compound  space group  system  functional  remark  highest zone-center phonon [cm⁻¹]
HfNi3  Pm-3m  -  optB88-vdW  without LO-TO splitting  230
tetragonal Zr4NiSi (zirconium nickel silicide)  I422, tetragonal  -  DFT (PBEsol)  without LO-TO splitting  344
rhombohedral Ba2NCl  R-3m, rhombohedral  -  DFT (PBEsol)  without LO-TO splitting  360
trigonal SrMgCu2Zn2 intermetallic  P-3m1, trigonal  -  PET-OMAD-S (machine-learned potential)  without LO-TO splitting  251
tetragonal Ba2HfS4 (barium hafnium sulfide)  I4/mmm, tetragonal  -2.25% (001) biaxial strain  r2SCAN meta-GGA  without LO-TO splitting  408
tetragonal CdSc3Ag2 intermetallic  P4/mmm, tetragonal  -  DFT (PBEsol)  without LO-TO splitting  216
2H-chromium disulfide  P6_3/mmc, hexagonal  strained +5.4% in shear between [11-20] and [0001]  rVV10  without LO-TO splitting  488
tetragonal CoNi2Ga intermetallic  P4/mmm, tetragonal  -  PET-OMat-S (machine-learned potential)  without LO-TO splitting  275